Simulation summary

* monoclinic CoAu₃In₂ [No. 8]: HSE06 (remark: doubtful: it includes the strain energy of another functional's geometry) formation energy per atom -0.04 eV per atom
* β-InSe [P63/mmc], started as P63/mmc: rVV10 formation energy per atom -0.48 eV per atom; vs experimental value: InSe (phase not stated): formation enthalpy -118 kJ/mol (powder, 298.15 K, uncertainty 13 kJ/mol, auxiliary data not documented, oxygen combustion calorimetry)
* monoclinic Mg₃CdZnSeTe₄ [No. 8]: LDA (remark: doubtful: it includes the strain energy of another functional's geometry) formation energy per atom -0.69 eV per atom
* monoclinic Ti₅Pt [No. 12]: PBEsol formation energy per atom -0.36 eV per atom
* monoclinic Ge₂ZrTiO₆ [No. 6]: MACE-MPA-0 (machine-learned potential) formation energy per atom -2.46 eV per atom
* hexagonal CaInSn [No. 194]: r²SCAN formation energy per atom -0.46 eV per atom
* tetragonal RhCo₃Ni₂Cu₆ [No. 139]: PBEsol formation energy per atom 0.16 eV per atom
* tetragonal Zr₅Cu₂In [No. 139]: r²SCAN formation energy per atom -0.19 eV per atom
* monoclinic Sn₄SeS₃Te₄ [No. 8]: r2SCAN+D3(BJ) formation energy per atom -0.30 eV per atom
* monoclinic Ag₂CdGeS₃Te [No. 6]: HSE06 formation energy per atom -0.37 eV per atom
* SrRu2O6 [P-31m]: LAK formation energy per atom -1.69 eV per atom
* trigonal Ti₂ZrSe₄Te₂ [No. 164]: r2SCAN+D3(BJ) formation energy per atom -1.24 eV per atom
* monoclinic Sr₂Mg₂ZnGa₃Si₄ [No. 8]: HSE06 formation energy per atom -0.22 eV per atom
* orthorhombic CaPb₂Hf₃O₉ [No. 65]: PBEsol formation energy per atom -2.85 eV per atom
* tetragonal Ni₅GaP [No. 123]: SevenNet-l3i5 (machine-learned potential) formation energy per atom -0.43 eV per atom
* monoclinic BaSrTiSe₄ [No. 11]: LDA (remark: doubtful: it includes the strain energy of another functional's geometry) formation energy per atom -1.64 eV per atom
* monoclinic PtAgF₄ [No. 12]: LDA formation energy per atom -1.20 eV per atom
* Hf2TiSe3Te3 [P3m1]: r2SCAN+D3(BJ) formation energy per atom -1.22 eV per atom
* monoclinic FrAgCu₂S₂ [No. 15], P1̄ atomic arrangement: mBEEF (remark: doubtful: it includes the strain energy of another functional's geometry) formation energy per atom -0.62 eV per atom
* rhombohedral Al₆NAs₅ [No. 146]: r²SCAN formation energy per atom -0.66 eV per atom
* monoclinic Na₂Sb₂SeS₃ [No. 12]: HSE06 formation energy per atom -0.66 eV per atom
* trigonal Ta₃Mn₈Mg [No. 156]: MACE-MPA-0 (machine-learned potential) formation energy per atom -0.17 eV per atom
* tetragonal BaIn₂O₄ [No. 139]: r2SCAN+D3(BJ) formation energy per atom -2.08 eV per atom
* NbAs2 [Pa-3]: MACE-MPA-0 (machine-learned potential) formation energy per atom -0.02 eV per atom